DFT results

With DFT (PBEsol), we obtain for randomly placed Ir atoms on Cu sites in CuAl2 (space group I4/mcm) (2.9 per 100 lattice sites, or 9% of the Cu sites) a typical Ir–Ir NN distance of 4.73 angstrom, a typical nearest-neighbor distance from Ir to Cu of 2.51 angstrom, a typical nearest-neighbor distance from Ir to Al of 2.54 angstrom, a typical Cu–Cu NN distance of 2.41 angstrom, a typical nearest-neighbor distance from Cu to Al of 2.54 angstrom and a typical Al–Al NN distance of 2.71 angstrom.